Computed values

## chalcopyrite MgSiP$_{2}$
NEVPT2 results
position of the ⁴A_2(⁴F) → ⁴T_1(⁴F) band of Co²⁺: 0.92 eV
energy of the ⁴T_1(⁴P) absorption band of Co²⁺: 2.42 eV